Calculations on breakdown of OC(O)CFO already adsorbed on iridium (100) into CFO* and CO2* with rev-vdW-DF2 yield a C–C distance at the transition state (breaking bond) of 1.83 Å, a magnitude of the imaginary frequency at the transition state in the rigid-slab approximation of 446 cm⁻¹, a Q_ads^TS (Bader, net) of -1.01 e and an E_ZPE(TS) − E_ZPE(IS) of -0.12 eV. With r2SCAN ΔSCF, we obtain for Mg on the Ga site paired with Se on the As site in zincblende gallium monoarsenide (charge 0, atom: Se with 3 Ga at 2.52 to 2.53 Å and 1 Mg at 2.59 Å, part of the defect) (remark: such values missed their lab check, which had only other elements; one k-point can split like atoms by about 0.3 eV) a Se 3d core-level binding energy shift relative to substitutional Se on the As site in charge state +1 of -0.39 eV, an initial-state contribution to the Se 3d core-level shift relative to substitutional Se on the As site in charge state +1 of -0.53 eV and a core-hole screening contribution to the Se 3d binding-energy shift with respect to substitutional Se_As with charge +1 of 0.14 eV. With r²SCAN, we obtain for an O atom (bonded to 1 In and 2 Ga; 2.77 Å from the defect) at an O vacancy holding one H (charge -1; as H on metal; the missing O was bonded to 2 In and 2 Ga; nearest metals Ga at 2.3 Å, In at 2.3 Å, Ga at 2.5 Å, In at 2.7 Å and Ga at 2.8 Å) in a-InGaO (In:Ga = 1:1) (remark: not checked against measurements; a learned potential made the glass; it may ionize in a larger cell; metals trap two of the electrons, and in HSE06 such forms are almost never as stable as charge +1; without the cell's charged background, about 0.2 eV higher per unit of positive charge; with the core hole its sign may differ) an initial-state contribution to the O 1s binding energy shift from the average over O atoms in the defect-free film of -0.22 eV and an initial-state O 1s core-level shift (CLS) from the same atom's binding energy in the pristine structure of -0.30 eV. Calculations on the reaction Al(PMe3)* + PMe3(g) → Al(PMe3)2* at a top Al atom (originally bonded to 5 F) on (11-20) surface of α-AlF3 (1.39 nm² cell) with RPBE//r2SCAN+rVV10 (remark: not checked against measurements; a state may be metastable) yield a ΔE_rxn for the ligand-uptake step of 1.76 eV. Calculations on the reaction N-H* + SiMe2(NMe2)2 → N-SiMe2(NMe2)* + HNMe2 (first ligand exchange) on β-Si3N4(0001) bearing 6.0 NH2 groups and 6.0 NH groups per nm² (1.50 nm² cell) with RPBE//r2SCAN+rVV10 (remark: r2SCAN+rVV10 missed its lab check on barriers) yield a forward activation energy, maximum minimum-to-transition-state rise of 2.44 eV and a ΔE‡_rev, largest rise from a minimum to a saddle of 2.19 eV. With HSE06 on r2SCAN geometries, we obtain for a Zn atom (with a share of the trapped electrons; neighbours O at 1.94, 1.98 and 1.99 Å; nearest metal Zn at 2.39 Å; 3.46 Å from the defect) at interstitial H (charge -1; as a hydroxyl; nearest metals Zn at 2.2 Å, Zn at 2.4 Å, Ga at 2.4 Å, Zn at 2.7 Å and Zn at 2.8 Å) in a-In–Ga–Zn–O with cation ratio In:Ga:Zn = 1:3:6 (remark: such values missed their lab check; a learned potential made the glass; metals trap two of the electrons, and in HSE06 such forms are almost never as stable as charge +1; includes a lasting rearrangement of the glass; the sign means little, as η is near 1) a ⁶⁷Zn C_Q of 9.2 MHz and an asymmetry parameter η of the electric field gradient tensor of 0.80. With r²SCAN, we obtain for H_i near the a-Al2O3/a-SiO2 interface (4.7 Å into the amorphous SiO2 from interface 1, bonded to 1 O at charge +1, bonded to 1 Si at charge -1) (remark: one site in one model; a metastable level in HSE06; includes a wider rearrangement of the stack; the H stays a proton, with its electrons on the stack's own atoms; not converged with the cell's size; the same calculation in HSE06 missed its lab check) an E_t − E_v (+1/0), a-Al2O3 of 3.69 eV. With HSE06 ΔSCF, we obtain for a Ga atom (bonded to 4 O at 1.80 to 1.94 Å; bonded to the added O; 5.4 Å into the amorphous InGaZnO4 from the interface) at interstitial O (charge 0; 5.3 Å into the amorphous InGaZnO4 from the interface) in a stack of amorphous Al2O3 film on amorphous InGaZnO4 (remark: atoms' shifts narrowly missed their lab check; one small model of the interface; includes a wider rearrangement of the stack) a Ga 2p CLS vs. the same atom with the defect absent of 0.14 eV. With transition-state theory on rev-vdW-DF2//r2SCAN+rVV10, we obtain for the etch step *Zn + *SH + HCl(g) → *Zn-Cl + H2S(g) (HCl turning SH into H2S; once the site has reacted with 1 HCl) on clean zincblende ZnS(110) (1.22 nm² cell) (remark: not checked against measurements; a barrierless path may exist; the products lie above the transition state) a base-10 logarithm of the forward rate per unoccupied site in s⁻¹, from the gas at 1 Torr, 25 °C of -0.8, a base-10 logarithm of the forward rate per unoccupied site in s⁻¹, from the gas at 1 Torr, 250 °C of 0.4, a base-10 logarithm of the forward rate per unoccupied site in s⁻¹, from the gas at 1 Torr, 600 °C of 1.1, a log10 of the rate constant (s⁻¹) from the adsorbed state at 25 °C of -0.5, a log10 of the rate constant (s⁻¹) from the adsorbed state at 250 °C of 4.9 and a log10 of the rate constant (s⁻¹) from the adsorbed state at 600 °C of 7.7. With DD-RSH-CAM, we obtain for K on the Zr site in hafnium zirconate (HfZrO4) in No. 4 (an ordered alloy) (remark: a further charge may be stable) a highest thermodynamically stable charge state of 1 e and a lower end of the stable charge-state range of -3 e. With r²SCAN, we obtain for P at an interstitial site in Ti2AlC in No. 194 (most stable site, P next to 3 Al and 6 Ti, P taken from P2 gas) (remark: not checked against measurements) a solution energy without ZPE correction of -1.42 eV and a dissolution energy including zero-point vibrational energy of -1.40 eV. With r²SCAN, we obtain for an O atom (bonded to 2 Ga and 1 Zn; 3.57 Å from the defect) at an O vacancy holding one H (charge +1; as H on metal; the missing O was bonded to 2 Ga and 1 Zn; nearest metals Ga at 1.9 Å, Ga at 2.0 Å, Zn at 2.6 Å, Zn at 3.0 Å and Zn at 3.4 Å) in a-GaZnO (Ga:Zn = 1:5) (remark: not checked against measurements; a learned potential made the glass; without the cell's charged background, about 0.2 eV higher per unit of positive charge; with the core hole its sign may differ) an initial-state contribution to the O 1s binding energy shift from the average over O atoms in the defect-free film of 0.15 eV and an initial-state O 1s core-level shift (CLS) from the same atom's binding energy in the pristine structure of 0.14 eV. With PBEsol, we obtain for diffusion of the pair of substitutional Mg and a vacancy on Si sites along the (131) twin boundary in C54 TiSi2 (with a the shortest axis and c the longest) (remark: not checked against measurements) a migration energy barrier in the [10-1] direction of 1.71 eV, an in-plane diffusion barrier normal to [10-1] of 2.55 eV, a minimum migration barrier over directions, relative to the bulk value of 0.57 eV and a migration barrier in the easiest direction minus the bulk's, plus the segregation energy of -1.25 eV. Calculations on CH3CH(CH3)OH* → CH3C(CH3)OH* + H* on Mo(110) precovered with 3.6 PF3/nm² (1.12 nm² cell) with harmonic transition-state theory on r2SCAN+rVV10//rev-vdW-DF2 (remark: the same calculation in rev-vdW-DF2 missed its lab check on clean surfaces' barriers; may be too fast, as any rise to the separated fragments isn't counted) yield a log10 k_fwd (s⁻¹) at 200 °C of 4.2, a log10 k_fwd (s⁻¹) at 300 °C of 5.6 and a log10 k_fwd (s⁻¹) at 400 °C of 6.6. Calculations on intergranular diffusion of nitrogen along the Σ3(111)[1-10] symmetrical tilt boundary of bcc tungsten with r²SCAN (remark: this method missed its lab check) yield a solute segregation energy from the preferred site in bulk tungsten (negative for binding) of -3.27 eV. Calculations on an O atom (bonded to C, and to C of the surface; accepting an H bond from O) of intact adsorbed acetylacetone (enol) on hydrogen-free diamond(100) (2×1) symmetric-dimer surface (coverage 0.99 per nm²) with HSE06 ΔSCF on r2SCAN+rVV10 geometries (remark: at best metastable, as a reacted form is lower) yield an O 1s core-level binding energy (CLBE, from the surface's pre-adsorption vacuum level, aligned to one measured peak) of 537.98 eV.